Calculated properties

[MACE-MPA-0 (machine-learned potential)] Sr2RuHfO6 in I4/m, No. 87 (remark: without LO-TO splitting): highest Γ-point phonon frequency = 730 1/cm
[DFT (PBE)] Sc5In3N8 in Pmm2, No. 25 (remark: without LO-TO splitting): highest Γ-point phonon frequency = 585 1/cm
[SevenNet-l3i5 (machine-learned potential)] CaSr3O8 in R-3, No. 148 (remark: without LO-TO splitting): highest Γ-point phonon frequency = 887 1/cm
[SevenNet-l3i5 (machine-learned potential)] BaAl4 in I4/mmm, No. 139 (remark: without LO-TO splitting): highest Γ-point phonon frequency = 299 1/cm
[DFT (PBE)] In2GaAlO6 in P-6m2, No. 187, -1% biaxial strain in the (0001) plane (remark: without LO-TO splitting): highest Γ-point phonon frequency = 687 1/cm
[DFT (PBE)] rutile hafnium dioxide, -1% biaxial strain in the (001) plane (remark: without LO-TO splitting): highest Γ-point phonon frequency = 796 1/cm; vs lab value: unstrained HfO2 (monoclinic, P21/c): highest zone-centre phonon 774 cm⁻¹ (highest Raman-active mode, Raman spectroscopy)
[PET-MAD-S 1.6 (machine-learned potential)] WO3 in P4/nmm, +3% uniaxial strain along [110] (remark: without LO-TO splitting): highest Γ-point phonon frequency = 973 1/cm
[PET-OMat-S (machine-learned potential)] Pb2Hg6SeSTe6 in R3m, No. 160 (remark: without LO-TO splitting): highest Γ-point phonon frequency = 204 1/cm
[DFT (PBEsol)] Ti12In2TlSn in P-6m2, No. 187 (remark: without LO-TO splitting): highest Γ-point phonon frequency = 269 1/cm
[PET-MAD-S 1.6 (machine-learned potential)] WIr in P4/mmm (remark: without LO-TO splitting): highest Γ-point phonon frequency = 152 1/cm
[DFT (PBEsol)] GeZrN2 in P-6m2, No. 187 (remark: without LO-TO splitting): highest Γ-point phonon frequency = 552 1/cm
[PET-OMat-S (machine-learned potential)] SrLi4CTe in R3m, at 6 GPa (remark: without LO-TO splitting): highest Γ-point phonon frequency = 554 1/cm